Task: estimate the r²SCAN result for BiF<sub>6</sub>Rb<sub>2</sub> [P2<sub>1</sub>/c].
Answer: number of electrons in occupied 2p states per F atom 5.6 and occupied F 2p band centre relative to the VBM -3.27 eV

Q: What does r²SCAN give for Ba2Ag2Al3 [C2/m]?
A: The D(E<sub>F</sub>) is 0.53 per eV per atom.

Q: What does r²SCAN give for CeDyS<sub>3</sub> [P2<sub>1</sub>/m]?
A: The formation enthalpy is -2.42 eV/atom.

Q: What does r2SCAN+SOC give for Ba<sub>3</sub>Cu<sub>2</sub>K<sub>2</sub>S<sub>10</sub>Sb<sub>2</sub> [C2/m]?
A: The VB spin splitting is 0.00 meV, the α (VB spin splitting) is 0.00 eV Å, the spin splitting Δ<sub>CB</sub> is 0.00 meV and the spin-splitting coefficient α<sub>CB</sub> is 0.00 eV Å.